Calculated properties

| compound | symmetry | system | functional | remark | result |
|---|---|---|---|---|---|
| initially clean Pt(111) after adsorption of 1.2 Cl atoms per nm² | - | reaction HCl(g) → Cl(surface) + 1/2 H2(g), cell area 0.80 nm² | RPBE//r2SCAN+rVV10 | r2SCAN+rVV10 missed its lab check; r2SCAN+rVV10's magnetism here may be an artefact | mean reaction energy between zero coverage and this coverage 0.02 eV |
| reaction C2H4* → CH2CH* + H* on Si-terminated ZrSi2(021) (axes c < a < b) | - | - | rev-vdW-DF2 | this method missed its lab check; the barrier may be too low, as DFT didn't follow the whole path | transition-state energy relative to the adsorbed reactant 0.88 eV; saddle-point energy with respect to the gaseous reactant -0.37 eV |
| Ge:C (Fd-3m, [C] = 8.1×10²⁰ cm⁻³, 1.85% of Ge sites) | - | periodic charge-neutral doping, pristine r2SCAN lattice constants, SOC not included, using the L-valley conduction band edge | LAK on r2SCAN geometries | not checked against measurements; the doped cell is a semimetal | Ec(Γ) − E_CBM in the undoped host 0.032 eV; energy separation of the Δ valley at 0.81 ΓX from the conduction band edge in the undoped material 0.301 eV; Δ(E_valley − Ec), doped minus undoped, for the CB valley at 0.81 of Γ→X 0.200 eV |
| one Sb atom on free-standing pristine monolayer 1T-PtSe2 | - | - | rev-vdW-DF2 on r2SCAN+rVV10 geometries | not checked against measurements; a trap on the path costs more to leave | energy barrier for passing through the monolayer from the landing site 1.91 eV |
| gaseous Zn(OH) | - | - | PBE0-D3(BJ) | - | Zn-O bond distance, center to ligand 1.813 Å; intrinsic atomic orbital charge on the central Zn 0.77 e; net Bader charge on the Zn center 0.61 e |
| vapor-phase elimination of atomic Cl from SbCl2(SH) to give SbCl(SH) | - | - | PBE0-D3(BJ)//ωB97X-D3(BJ) | not checked against measurements | bond dissociation energy at 0 K 3.34 eV |
| monoclinic HfO2 | P21/c | N on O's site next to N on O's site, charge +2, at a 3-fold site of O, C1 symmetry, local vibrational mode: the only one, mainly a stretch of N-N | r²SCAN | the ground state's spin is unsure | fraction of the mode's kinetic energy on the other of the two defect N atoms 0.50; KE(N)/KE(mode) for one of the defect's two N atoms 0.50 |
| non-crystalline SiO2 carrying 4.1 OH per nm² of surface | - | C atom (in C7H18NSi, which has no bond to the surface; bonded to 2 H and 2 C; one of 2 alike) of reacted trimethyl(pyrrolidino)silane (turned into C7H18NSi (with H from the slab, with no bond to the surface)), areal coverage of 0.69 per square nanometer | HSE06 ΔSCF on r2SCAN+rVV10 geometries | its lab check passed, but had no case like this; one small patch, and a learned potential made the glass; the surface is metastable, as it has a lower form; other products may be lower | C 1s BE (vs. E_vac of the adsorbate-free surface, one-point calibration to experiment) 290.62 eV |
| bare Mo(110) surface | - | ordered monolayer of the thiol C11H24OS (R-SH → RS* + ½ H2, R = 11-hydroxyundecyl), 4.77 molecules/nm², 1 per cell | r2SCAN+rVV10 on rev-vdW-DF2 geometries | not checked against measurements | monolayer formation energy per molecule from the uncoated substrate and the vapor (negative values favorable) -3.56 eV; substrate work function before coating 4.76 eV |
| decomposition of surface-bound CHNH to surface-bound CH and NH on silicon-terminated Mo3Si(110) | - | - | r2SCAN+rVV10//rev-vdW-DF2 | the same calculation in rev-vdW-DF2 missed its lab check | transition-state energy relative to the adsorbed reactant 0.97 eV |
| CH3F adsorbate on the clean (111) surface of rhodium | - | molecular adsorbate, areal density 1.01 nm⁻² | r2SCAN+rVV10 | - | Q_Bader(adsorbate), net -0.02 e; ΔWF on adsorption -0.61 eV |
| β-gallium oxide | C2/m | C at an interstitial site, μ_tot(q = +4) = 0 μB, μ_tot(q = +3) = 1 μB | DD-r2SCAN | one charge is never the lowest (negative U); the host also self-traps holes; such values missed their lab check | vertical transition energy for radiative hole capture, initial charge state +3 0.94 eV |
| amorphous oxide with a metal composition of In:Ga:Zn = 5:1:6 | - | O atom (neighbours Zn at 1.96 Å (which has 4 O), Ga at 1.99 Å (3 O), Zn at 2.00 Å (4 O), Zn at 2.09 Å (4 O); 3.05 Å from the defect) at an O vacancy (charge 0; the missing O was bonded to 1 In, 1 Ga and 1 Zn; nearest metals Ga at 1.5 Å, Zn at 1.7 Å, In at 2.4 Å, Zn at 3.2 Å and In at 3.7 Å), smeared by 1 eV, energy axis anchored to the peak position measured for ZnO | r2SCAN with half a core hole | not checked against measurements; a learned potential made the glass | maximum cross-section σ_max of the 1st of 2 O K-edge absorption peaks 1.41 Mb; O K-edge absorption cross section at the 2nd of 2 peaks 0.47 Mb |
| low-density amorphous InGaZnO4 (5.24 g/cm³) | - | O atom (bonded to 1 In, 1 Ga and 1 Zn; 3.17 Å from the defect) at interstitial H (charge -1; as H on metal; nearest metals Ga at 1.5 Å, Ga at 2.8 Å, Zn at 3.0 Å, Ga at 3.1 Å and Zn at 3.7 Å) | r²SCAN | such values missed their lab check; a learned potential made the glass; usually not the lowest form at this charge | ¹⁷O quadrupolar coupling constant C_Q 4.32 MHz; quadrupolar asymmetry parameter ηQ 0.61 |
| baddeleyite (zirconia) | - | C at the O position, defect charge +3, S = 1/2, O position (3 × Zr, d_avg = 2.09 Å), ~C1 point symmetry | r2SCAN on HSE06 geometries | - | total spin-up minus spin-down population of the C atoms 0.51 electrons; total spin-up minus spin-down population of the O atoms 0.29 electrons; total spin-up minus spin-down population of the Zr atoms 0.20 electrons |
| the second intermediate in the aqueous cleavage of the Ge-O bond of GeCl(OH)2-OGeH3 (a cluster model of GeO2) by acid hydrolysis with H3O⁺ | - | 3 further explicit waters, etchant at 1 mol/L, associative path; at this point: adduct | ωB97M-V/SMD//B3LYP-D4 | - | Ge–O(leaving group) Wiberg bond index 0.44; IAO charge on the central Ge atom 1.61 e; partial charge on the leaving oxygen from intrinsic atomic orbital analysis -0.77 e |